Calculated properties

According to GGA-PBEsol, alpha-AlLiO2 (#166) has a lattice constant a of 2.803 Å, a lattice constant c of 14.19 Å, a density of 3.401 g/cm³, a mean distance to the nearest neighbour of 1.962 Å, a shortest distance from Li to its first shell of neighbours of 2.102 Å and a longest distance from Li to its first shell of neighbours of 2.102 Å. Experimentally, AlLiO2 (R-3m) has a = 2.801, c = 14.214 Å (α, NaHF2 type) and a density of 3.41 g/cm³ (α).
At the PBE+U level, Cr2AgLiO4 (#194) shows a lattice constant a of 3.057 Å and a lattice constant c of 23.63 Å.